DFT results

SnGeSi14 (R3) by DFT-PBEsol → density 3.230 g/cm³, mean distance to the nearest neighbour 2.367 Å, lattice constant a 9.518 Å, lattice constant c 11.49 Å, mean distance from Ge to its 4 nearest neighbours 2.424 Å, mean distance from Sn to its 4 nearest neighbours 2.596 Å
La4P3N (Pm-3m) by DFT-PBE → density 5.350 g/cm³, mean distance to the nearest neighbour 2.951 Å, lattice constant a 5.903 Å, mean distance from N to its 6 nearest neighbours 2.951 Å, mean distance from P to its 6 nearest neighbours 2.951 Å
SnGe2Si11C2 (Cm) by DFT-PBEsol → density 3.402 g/cm³, mean distance to the nearest neighbour 2.158 Å, lattice constant a 25.48 Å, lattice constant b 3.647 Å, lattice constant c 6.475 Å, β of the conventional cell 104.4 °
As2S3 (C2/m) by PBE+D3(BJ) → density 3.990 g/cm³, mean distance to the nearest neighbour 2.383 Å, lattice constant a 12.85 Å, lattice constant b 3.576 Å, lattice constant c 8.959 Å, β of the conventional cell 95.88 °; vs observed: As2S3 (orpiment, P21/c): density 3.43 g/cm³ (298 K)
Fe2TeSe3 (Pm) by DFT-r2SCAN → density 7.457 g/cm³, mean distance to the nearest neighbour 2.396 Å, lattice constant a 4.912 Å, lattice constant b 3.667 Å, lattice constant c 5.890 Å, β of the conventional cell 91.45 °
Ta3NbN4O4 (Cm) by DFT-PBEsol → density 7.801 g/cm³, mean distance to the nearest neighbour 1.945 Å, lattice constant a 13.04 Å, lattice constant b 3.863 Å, lattice constant c 6.702 Å, β of the conventional cell 107.6 °
CsPbBr2Cl (P4/mmm) by DFT-r2SCAN → density 4.430 g/cm³, mean distance to the nearest neighbour 3.144 Å, lattice constant a 5.955 Å, lattice constant c 5.659 Å, mean distance from Cl to its 2 nearest neighbours 2.829 Å, mean distance from Br to its 2 nearest neighbours 2.978 Å
Ca4HfSn3O12 (P-1) by DFT (LDA) → density 6.096 g/cm³, mean distance to the nearest neighbour 2.100 Å, lattice constant a 5.460 Å, lattice constant b 5.651 Å, lattice constant c 7.830 Å, mean distance from Sn to its 6 nearest neighbours 2.056 Å